{"compound": "Al", "method": "DFT-PBEsol", "D(E) averaged from about 0.4 eV below to about 0.4 eV above E_F [states/eV per atom]": 0.399, "G_VRH [GPa]": 35.68, "Young's modulus (Voigt–Reuss–Hill average) [GPa]": 93.51, "elastic constant C11 [GPa]": 126.5, "elastic constant C12 [GPa]": 60.00, "elastic constant C44 [GPa]": 37.42, "measured": "shear modulus = 24.5 GPa (commercial purity, 99.0% Al), Young's modulus = 68.9 GPa (fcc), C11 = 108 GPa (fcc), C12 = 61.3 GPa (cubic, single crystal, 298 K), C44 = 28.34 GPa (single crystal, 298 K)"}